We ran r2SCAN meta-GGA on Ti2HfSiO8 in Pm (ε_[010] = +3%, uniaxial) and found that its maximum distance from Si to its first-shell neighbors is 1.937 Å and its avg. transverse strain ε_T is -0.909 %.